crystal  case  theory  remark  result
isolated Si⁰–Tl⁰ atom pair  lowest electronic state found, classical scattering, repulsive part of the potential, vs. center-of-mass energy  scalar-relativistic r2SCAN  not checked against measurements  diffusion cross-section Q⁽¹⁾ at E = 100 eV 4.17 Å²; diffusion cross-section Q⁽¹⁾ at E = 300 eV 2.59 Å²; diffusion cross-section Q⁽¹⁾ at E = 1000 eV 1.37 Å²; diffusion cross-section Q⁽¹⁾ at E = 3000 eV 0.688 Å²
β-phase ZrF4(100)  reaction Zr(CH3)3* + F* + CH4(g) → Zr(CH3)4* + HF(g) at a top Zr atom (originally bonded to 6 F), cell area 1.54 nm²  r2SCAN+rVV10  not checked against measurements  reaction energy of the ligand's uptake 3.13 eV
the Σ3 (111)[1-10] symmetric tilt grain boundary in bcc Ta  -  r2SCAN + Landauer transport  this method missed its lab check; a lower structure may exist; may depend on the cell's size; may not be converged  areal resistance 0.991 fΩ m²; R̄ 63.0 %; specific Landauer conductance (per unit area) 0.6357 ×10¹⁵ S/m²
wurtzite Al0.75Sc0.25N with Zr on 18.8% of the cation sites and compensating vacancies on 6.25% of the cation sites  stress-free, one quasi-random Al24Sc12Zr9N48 cell  PBEsol  -  clamped static relative permittivity perpendicular to the c axis 11.71; low-frequency dielectric constant for E ∥ c, clamped cell 31.75
low-density a-InGaZnO4 model with ρ = 4.75 g·cm⁻³  Ga atom (bonded to 4 O; 3.05 Å from the defect) at an O vacancy holding one H (charge +1; as H on metal; the missing O was bonded to 2 Ga and 1 Zn; nearest metals Zn at 2.0 Å, Ga at 2.5 Å, Ga at 3.3 Å, In at 3.6 Å and In at 3.7 Å)  HSE06 on r2SCAN geometries  such values missed their lab check; a learned potential made the glass; includes a lasting rearrangement of the glass  C_Q (e²qQ/h) of ⁷¹Ga -10.0 MHz
MoCl5* dissociation to MoCl4* + Cl* on CH3/Mo(110) with 3.6 CH3 species/nm²  A = 1.12 nm²  harmonic transition-state theory on r2SCAN+rVV10//rev-vdW-DF2  the same calculation in rev-vdW-DF2 missed its lab check on clean surfaces' barriers; the saddle has no imaginary mode on a rigid slab; the layer rearranges into a higher form than its reference, and a lower one may exist; may be too fast, as any rise to the separated fragments isn't counted  log10(reaction probability per collision from the gas) at 300 °C, site blocking by the layer ignored 0.0
rutile TiO2 with 2 N for O and 1 O vacancy in 16 formula units  lowest arrangement found, stress-free, space group Cm  r2SCAN+rVV10  not checked against measurements  mean titanium–ligand distance 1.947 Å; length of the shortest bond to any titanium atom 1.743 Å; ECN of Ti 5.7; max. Ti displacement from ideal site 0.36 Å; max. O displacement from ideal site 0.13 Å; max. N displacement from ideal site 0.12 Å
bare, unpassivated (0001) surface of the α polymorph of Al2O3  O atom (bonded to Mo, and to Al of the surface) of intact adsorbed MoOCl4, adsorbed at an areal density of 0.73/nm²  r2SCAN on r2SCAN+rVV10 geometries  partly dissociated, with a bond stretched by over 18%; a bond of the surface opens; less sure, as electrons probably drifted into a level that the hole pulls down  q_Bader(O) with the core hole (hole charge included) -0.65 e; ΔN_Bader of the adsorbate (core-hole state minus ground state, overestimates charge transfer) 0.41